DFT results

Compound; Space group; Theory; Magnetic moment [Bohr magnetons per atom]
Nb2B2O7(C2O4); Cm; r²SCAN+rVV10; 0.00
CoPS4; C2/m; r²SCAN+rVV10; 0.00
W2Te3O15; C2/c; r2SCAN meta-GGA; 0.00
RaTeI; Pma2; r²SCAN+rVV10; 0.00
Pt2BiTe; R-3m; r²SCAN+rVV10; 0.00
Sc2Cu; I4/mcm; r2SCAN meta-GGA; 0.42
KBa2Au3; P-3m1; r2SCAN meta-GGA; 0.00
RbK2Tl2Cl5; Immm; r²SCAN+rVV10; 0.00
beta-CsSnI3; -; r2SCAN meta-GGA; 0.00
HgF2·H2O; Cm; r²SCAN+rVV10; 0.00
RbHS; R3m; r2SCAN meta-GGA; 0.00
HgF; I4/mmm; optB86b-vdW; 0.00